Calculations on BaGa₂O₄ (space group Cmc2₁) with r2SCAN yield a bulk modulus of 80 GPa.